{"formula": "hydroxylated hexagonal La2O3(0001), with 10.0 OH per nm²", "case": "reaction O-H* + O-Ti(NMe2)3* → (O)2Ti(NMe2)2* + HNMe2 (later ligand exchange; following O-H* + Ti(NMe2)4 → O-Ti(NMe2)3* + HNMe2; the grafted Ti is bonded to one O and one OH of the surface), 1.20 nm² cell", "xc": "HSE06-D3(BJ)//r2SCAN+rVV10", "remark": "not checked against measurements", "reaction energy (to the adsorbed products, before desorption) [eV]": 0.14}
{"formula": "Al3O3N with an amorphous structure", "case": "reaction Al-O + HBr → Al-Br + H-O of one molecule with one Al-O bond, at one Al–O bond (1.74 Å) chosen for its low-lying transition state, where the attacked Al has 2 O and 2 N neighbors and the leaving O has 3 Al, at 90° and 124° to the bond", "xc": "rev-vdW-DF2 on r2SCAN+rVV10 geometries", "remark": "the same calculation in r2SCAN+rVV10 missed its lab check on reaction energies; a learned potential made the glass; other bonds change too; the search is unsure in glasses with a metal; the molecule falls apart with no barrier; the attacked bond doesn't fully break", "reaction energy (from the free gas and the empty glass, negative if favourable) [eV]": 1.17}
{"formula": "bond cleavage in HCOOH* yielding COOH* and H* on the (111) facet of Ir after preadsorption of 1.9 C5H4Et per nm²", "case": "1.61 nm² surface supercell", "xc": "r2SCAN+rVV10//rev-vdW-DF2", "remark": "not checked against measurements", "reaction energy (each species adsorbed separately) [eV]": -0.88}
{"formula": "bond cleavage in CH3CH2OH* yielding CH3CHOH* and H* on the (111) facet of Rh after preadsorption of 1.9 C5H4Et per nm²", "case": "1.57 nm² surface supercell", "xc": "rev-vdW-DF2", "remark": "not checked against measurements", "reaction energy (each species adsorbed separately) [eV]": -0.08}
{"formula": "reaction CHCHCHCHC* → CHCHC* + C2H2* on Si/Ti-terminated C54-TiSi2(131) (axes a < b < c)", "xc": "optB88-vdW//rev-vdW-DF2", "remark": "not checked against measurements", "reaction energy (each species adsorbed separately) [eV]": -0.06}
{"formula": "CH3CCH* → CH2CCH* + H*, Al/Cu-terminated η2-CuAl(001), axes b < c < a", "xc": "RPBE//rev-vdW-DF2", "remark": "not checked against measurements", "reaction energy (each species adsorbed separately) [eV]": 0.55}
{"formula": "β-Si3N4(0001) with 6.0 NH2 and 6.0 NH per nm²", "case": "reaction N-Al(NH2)(OiPr)* + NH3 → N-Al(NH2)2* + iPrOH (co-reactant's ligand exchange; following N-H* + AlMe2(OiPr) → N-AlMe(OiPr)* + CH4 and then N-AlMe(OiPr)* + NH3 → N-Al(NH2)(OiPr)* + CH4; the grafted Al is bonded to one N and two NH2 of the surface), 1.50 nm² cell", "xc": "RPBE//r2SCAN+rVV10", "remark": "not checked against measurements", "reaction energy (from the separated reactants to the separated products) [eV]": 0.31, "reaction energy (from the separated reactants to the separated products, at the best site found) [eV]": 0.27, "reaction energy (from the separated reactants to the adsorbed products, before desorption) [eV]": 0.22, "desorption energy of the gaseous product [eV]": 0.10}
{"formula": "MoO(OH)Cl2(a) + H(a) → MoOCl2(a) + H2O(a) on Mo5Si3(110) (Si-terminated)", "xc": "r2SCAN+rVV10//rev-vdW-DF2", "remark": "this method puts whole depositions too far uphill; a bond is so stretched that an adsorbate may be little more than its pieces", "reaction energy (each species adsorbed separately) [eV]": 1.00}